| compound | case | method | remark | result |
|---|---|---|---|---|
| Si-Ge bond oxidation in an aqueous medium with H₂SO₅ as the oxidizing agent (SiGe represented by a SiH₂(OH)-GeH₃ cluster) | 3 more explicit waters, c(etchant) = 1 mol/L, etchant preassembled, oxidation in multiple steps | ωB97M-V/SMD//B3LYP-D4 | this method missed its lab check; no saddle was found, so a constrained structure stands in for it | electronic energy of the first transition state relative to the separated reactants (Si-O forms and 2 H transfers) 22.3 kJ/mol |
| the aqueous cleavage of the Ge-H bond of GeH(SiH3)2-H (a cluster model of SiGe) by OH⁻ with N(CH3)4⁺ | 3 further explicit waters, etchant at 1 mol/L, its parts already together, direct path with no adduct | ωB97M-V/SMD//B3LYP-D4 | this method missed its lab check; no saddle was found, so a constrained structure stands in for it | electronic energy of the first transition state relative to the separated reactants (Ge-O forms and Ge-H breaks) 78.7 kJ/mol |